Calculated properties

Si₃C₂ (space group R3m), B dopant on a C site (BC) (site 4 of 4), with 6.25% boron | GFN1-xTB (tight binding) | DOS within ~0.4 eV of EF: 0.101 states/eV per atom